{"formula": "Si₃Ge in the P-4m2 structure with 6.25% substitution of Ge by Be (7.5×10²⁰ cm⁻³)", "case": "ordered alloy, periodic array of neutral dopants, at the undoped r2SCAN lattice, no spin-orbit coupling", "xc": "HSE06 on r2SCAN geometries", "remark": "not checked against measurements", "energy of the conduction-band valley on the Γ→Z line at 0.33 of its length relative to the CB minimum, undoped host [eV]": 0.179, "doping-induced change in the energy of the electron valley at 0.33 along the Γ→Z line above the conduction band edge [eV]": -0.026}